Computed values

HSE06 hybrid DFT gives the Re_Al defect in zinc-blende aluminum phosphide (F-43m, No. 216) a maximum stable charge state, q_max of 2 e.
PBEsol on HSE06 geometries gives the Ca_Hf-C_O associate in monoclinic hafnium oxide (charge -1, spin 1/2, on the O site with 3 Hf at a mean 2.08 Å, about C1 symmetry, nucleus: Hf with 6 O at 2.03 to 2.28 Å and 1 C at 2.22 Å, 2.22 Å from the atom with the most spin) (remark: the isotropic part lacks core polarization) an isotropic hyperfine coupling constant of ¹⁷⁷Hf of -14.6 MHz and a ¹⁷⁷Hf anisotropic hyperfine parameter b (A∥ = a + 2b) of 1.45 MHz.
r2SCAN+rVV10//rev-vdW-DF2 predicts that CO* dissociation to C* and O* on the Al/Co termination of CoAl(110) (remark: not checked against measurements; the slab's lower magnetic state isn't used) has a ΔEr (each adsorbed species calculated separately) of 0.12 eV.
r2SCAN on HSE06 geometries gives the Ga_Al-F_O associate in theta-alumina (C2/m, No. 12) (charge 0, spin 1/2, on the Al site with 4 O at a mean 1.77 Å and the O site with 3 Al at a mean 1.83 Å, about Cs symmetry, nucleus: O with 2 Al at 1.74 to 1.82 Å and 1 Ga at 1.87 Å, 1.87 Å from the atom with the most spin, mean of 2 alike) (remark: this charge is never the stable one; in a test radical the isotropic part was over 25% off the all-electron value) an isotropic ¹⁷O HFCC of -106 MHz and an axial component of the ¹⁷O hyperfine tensor, (A∥ − A_iso)/2 of -11.4 MHz.